Simulation summary

Pr₃AgO₆ (space group P-1, #2) by HSE (remark: 4f levels left out) => theoretical band gap 2.48 eV
KF (space group Pm-3m, #221) by r²SCAN => theoretical band gap 7.72 eV [measured: KF (Fm-3m): band gap 10.9 eV]
Ti₅Te₂ (space group I4/mmm, #139) by r²SCAN+D4 => theoretical band gap 0.00 eV
NaCaBiSe₃ (space group Cc, #9) by HSE => theoretical band gap 1.77 eV
pyrite-type CdSe₂ (space group Pa-3, #205) by HSE => theoretical band gap 1.50 eV
CuInGeSe₄ (space group I-4, #82) by HSE => theoretical band gap 1.62 eV [measured: CuInGeSe4 (tetragonal): band gap 1.26 eV]
GaIBr2Cl2 (space group P2/c) by rev-vdW-DF2 => theoretical band gap 1.73 eV
infinite-layer SrFeO₂ by HSE => theoretical band gap 1.66 eV
Na₃SnS₃ (space group R-3, #148) by HSE => theoretical band gap 2.66 eV
ZnWN₂ (space group P6₃/mmc, #194) by r²SCAN+rVV10 => theoretical band gap 0.52 eV
Na₅LiB₂P₄ (space group P2₁, #4) by HSE => theoretical band gap 2.56 eV
LiB₃ (space group P6/mmm, #191) by r²SCAN => theoretical band gap 2.06 eV
Li₄TiGeO₆ (space group C2/c, #15) by HSE => theoretical band gap 4.92 eV
ZnRh2O4 (space group Fd-3m) by HSE => theoretical band gap 2.90 eV [measured: band gap 2.2 eV (spinel, approximate)]
ZrTc₂ (space group I4₁/amd, #141) by r²SCAN => theoretical band gap 0.00 eV [measured: ZrTc2 (C14, P63/mmc): band gap 0 eV (a metal, no gap)]
MgHfF6 (space group R-3) by HSE => theoretical band gap 9.92 eV